First-principles data

| compound | symmetry | method | remark | formation energy [eV per atom] |
|---|---|---|---|---|
| Mg4HgS5 | R-3m | r2SCAN | - | -1.32 |
| Sn₂V | Fddd | LDA | doubtful: it includes the strain energy of another functional's geometry | -0.08 |
| GaCuSiSe₄ | Ama2 | PBEsol | - | -0.39 |
| FeRhPt | I4mm | PBEsol | not the ground state | -0.09 |
| Co₂MoTi₃ | P3̄m1 | PBEsol | - | -0.35 |
| Tl₂CsOCl | P4/mbm | PBEsol | - | -0.93 |
| In₄SrBaO₈ | P3̄1m | SevenNet-l3i5 (machine-learned potential) | - | -1.80 |
| NbSc₂NaO₆ | R3 | r2SCAN | - | -3.30 |